WC predicts that Ta2Co (space group I4/mcm, tetragonal) has a calculated electronic band gap of 0.00 eV. When it is measured, the band gap is 0 eV (C16, a metal, no gap).
r2SCAN+D3(BJ) predicts that C18H10Cl2 (space group P-1, triclinic) has a calculated electronic band gap of 1.25 eV.
PBE0-1/3+SOC predicts that RbIBr2 (rubidium dibromoiodide) (space group R-3m, rhombohedral) has a calculated electronic band gap of 4.14 eV.
GW (G0W0 from PBEsol) gives Pt3Al (space group Pm-3m) (+2% biaxial strain in the (111) plane) a calculated electronic band gap of 0.00 eV.
PBEsol predicts that PtHgF6 (space group R-3) (+1.6% uniaxial strain along [0001], other dimensions held) has a calculated electronic band gap of 1.70 eV.
r2SCAN+rVV10 predicts that YAlCl6 (space group C2) (+1% biaxial strain in the (001) plane) has a calculated electronic band gap of 5.08 eV.
HSE12 gives IrCo5Pt2 (space group Amm2) a calculated electronic band gap of 0.00 eV.
CAM-B3LYP gives Li2TlGaSe4 (space group Fmm2, orthorhombic) a calculated electronic band gap of 4.10 eV.
AM05 gives Mn2Au10AlIn (space group I4/mmm, tetragonal) (antiferromagnetic order between adjacent (101) planes) a calculated electronic band gap of 0.00 eV.
LC-ωPBE predicts that Ga2Al2PAs3 (space group P3m1, trigonal) has a calculated electronic band gap of 6.20 eV.
HSE06 gives Cd3Mg2Se4Te (space group Imm2, orthorhombic) a calculated electronic band gap of 1.67 eV.
HSE06 gives RhLiZnGa (space group Pm) a calculated electronic band gap of 0.00 eV.